DFT results

Calculations on the (01-15) surface of BiAsSe2 in R-3m with PBEsol (remark: perhaps lowered by a distortion) yield a γ_surf of 0.14 J/m².